Calculated properties

Compound & Symmetry & System & Theory & Result & experimental value \\
\hline
CaAl2O4 (monocalcium aluminate) & P2_1/m & temperature: 300, mass of: Al, mass: 12.0 & Boltzmann equation in r2SCAN, with Al's mass set to 12 & wave-like tunneling fraction of the lattice thermal conductivity at 300 K from the Boltzmann transport equation in r2SCAN with the mass of one element altered 3.29 %; four-phonon contribution to the total scattering rate of heat-carrying phonons at 300 K with one element's mass modified (BTE, r2SCAN) 3.8 %; phonon mean free path at 50% cumulative lattice thermal conductivity at 300 K (BTE, r2SCAN, one element's mass changed) 36.2 nm; a-axis lattice thermal conductivity κ_lat at 300 K with mass substitution on one element (r2SCAN, phonon BTE) 21.05 W m⁻¹ K⁻¹; phonon thermal conductivity along the b axis at T = 300 K from r²SCAN Boltzmann transport calculations with the mass of one atomic species modified 18.32 W m⁻¹ K⁻¹; r²SCAN Boltzmann transport lattice thermal conductivity κ_lat along c at 300 K with an artificial mass for one element 13.32 W m⁻¹ K⁻¹ & - \\
ZnIn2S4 (zinc indium sulfide) & R3m & - & DFT (r2SCAN) & electronic part of the relative permittivity at the r²SCAN level 6.87 & ZnIn2S4 (phase not stated): electronic permittivity = 6 (in the basal plane, 300 K, uniaxial (non-spinel) modification, infrared) \\
NaAgO & I4/mmm & - & hybrid DFT (HSE06) & theoretical smallest direct gap 2.60 eV; ρ_calc 4.66 g/cm3; E_hull (compound itself excluded from the hull) -61 meV/atom & - \\
La2CrO6 & C2/c & - & DFT (r2SCAN) & B0 109 GPa & - \\
zircon-type lutetium phosphate & - & - & DFT (r2SCAN) & ρ_calc 6.49 g/cm3; E_hull (compound itself excluded from the hull) -180 meV/atom; E_coh per atom 6.41 eV atom⁻¹ & density = 6.5 g/cm³ (single crystal, Ce-activated) \\
Y9In3N2 & P-3m1 & - & DFT (r2SCAN) & formation enthalpy -0.91 eV atom⁻¹ & - \\
Y3GaS6 & Cmc2_1 & - & r2SCAN's bands fitted to HSE06's (with spin-orbit coupling) & electronic band gap used (HSE06 hybrid functional, spin-orbit effects included) 3.05 eV & - \\
Nb2Cr3Al & R-3m & - & DFT (r2SCAN) & mean atomic volume 14.1 Å³ per atom & - \\